Calculated properties

crystal, space group, functional, formation energy per atom [eV/atom], expt.
La6Rh3Te, P21/m, r2SCAN+rVV10, -0.85, -
Pt2Si, I4/mmm, r2SCAN+rVV10, -0.75, formation enthalpy -213.4 kJ/mol
LaCN2F, Cmcm, r2SCAN+rVV10, -1.94, -
ZnRhBa2, P6_3/mmc, r2SCAN+rVV10, -0.32, -